Q: What does LC-ωPBE-D3(BJ)/SMD//B3LYP-D4 give for the cleavage of the Ge–O bond by HF in water for the GeF3-OGe(OH)3 cluster model of GeO2 (3 extra explicit H2O, [etchant] = 1 M, associative pathway) (remark: this method missed its lab check; no saddle was found, so a constrained structure stands in for it; in ωB97M-V/SMD it lies below a neighboring minimum, so is no barrier from that side)?
A: The Gibbs free energy of the first transition state (Ge-F bond formation and H transfer) relative to the separated reactants at 25 °C is 19.2 kJ mol⁻¹.

Task: estimate the ωB97M-V/SMD//B3LYP-D4 result for the cleavage of the Si–O bond by H2SO4 in water for the Si(OH)3-OSiH3 cluster model of SiO2 (with 3 extra water molecules treated explicitly, 1 mol L⁻¹ preassembled etchant, via an associative pathway) (remark: this method missed its lab check; in ωB97M-V/SMD it lies below a neighboring minimum, so is no barrier from that side).
Answer: free energy of activation from the separated reactants to the first transition state at 25 °C (Si–O bond formation with 2 hydrogen transfers) 59.5 kJ mol⁻¹

Q: What does r2SCAN-D4/SMD//B3LYP-D4 give for the reaction GeH(GeH3)F-GeH3 + HF2⁻ (Ge-Ge cleavage, aqueous, Ge cluster model) (3 extra explicit H2O, [etchant] = 1 M, associative pathway) (remark: this method missed its lab check; no saddle was found, so a constrained structure stands in for it)?
A: The ΔG_TS1 relative to the sum of the isolated reactants (Ge–F bond making, T = 25 °C) is 39.3 kJ mol⁻¹ and the Gibbs energy change from the separated reactants to transition state 2 (Ge–Ge bond scission) at 25 °C is 132.2 kJ mol⁻¹.

Task: estimate the DLPNO-CCSD(T)/CBS//B3LYP-D4 plus ωB97M-V/SMD solvation result for aqueous Si-Ge scission with HF2⁻ as the etching species (SiH2F-GeH3 cluster for SiGe) (3 extra explicit H2O, [etchant] = 1 M, associative pathway) (remark: this method missed its lab check; no saddle was found, so a constrained structure stands in for it).
Answer: ΔG_TS1 relative to the sum of the isolated reactants (Si–F bond making, T = 25 °C) 30.4 kJ mol⁻¹

Q: What does PBE0-D3(BJ)/SMD//B3LYP-D4 give for the aqueous cleavage of the Ga-O bond of Ga(OH)2(H2O)-OZn(OH)(H2O)2 (a cluster model of an oxide of In, Ga, Zn or Sn, such as IGZO or ITO) by oxalic acid (3 additional explicit water molecules, 1 M etchant, pathway in which the metal first binds the incoming group) (remark: this method missed its lab check; the vibrations don't confirm a saddle; includes the metal's uptake of water; the metal may hold too few waters; forms with a further bridge, which can be much lower, were left out)?
A: The ΔG_TS1 relative to the sum of the isolated reactants (Ga–O bond making, T = 25 °C) is -19.8 kJ mol⁻¹.

Task: estimate the PBE0-D3(BJ)/SMD//B3LYP-D4 result for the oxidation of the Si–Ge bond in the SiGe cluster model SiH(GeH3)(OH)-GeH3 by H2O2 in aqueous solution (3 more waters included explicitly, 1 mol dm⁻³ etchant, oxidation proceeds stepwise) (remark: this method missed its lab check; in ωB97M-V/SMD it lies below a neighboring minimum, so is no barrier from that side).
Answer: Gibbs free energy of the first transition state (Si-O bond formation and H transfer) relative to the separated reactants at 25 °C 69.4 kJ mol⁻¹ and TS2 free energy referenced to the free reactants (H-transfer step, T = 25 °C) 64.4 kJ mol⁻¹

Q: What does LC-ωPBE-D3(BJ)/SMD//B3LYP-D4 give for the aqueous reaction between the HF2⁻ anion and SiF3-H that breaks the Si–H bond (3 extra explicit H2O, [etchant] = 1 M, associative pathway) (remark: this method missed its lab check; no saddle was found, so a constrained structure stands in for it; in ωB97M-V/SMD it lies below a neighboring minimum, so is no barrier from that side)?
A: The ΔG_TS1 relative to the sum of the isolated reactants (Si–F bond making, T = 25 °C) is 30.7 kJ mol⁻¹.

Q: What does LC-ωPBE-D3(BJ)/SMD//B3LYP-D4 give for water attack on GeH(SiH3)F–H (molecular model of SiGe) with Ge–H bond scission in the aqueous phase (extra explicit H2O: 3, medium: pure water, mechanism: associative) (remark: this method missed its lab check; no saddle was found, so a constrained structure stands in for it)?
A: The ΔG_TS1 relative to the sum of the isolated reactants (Ge–O bond making, T = 25 °C) is 22.1 kJ mol⁻¹.